According to rev-vdW-DF2, AlH on Mo(110) (remark: some starts fell apart, so it may be short-lived) has a shortest bond from adsorbate Al to surface Mo of 2.55 Å, a shortest bond from adsorbate H to surface Mo of 1.87 Å and a Al-H bond length within the adsorbate of 1.78 Å.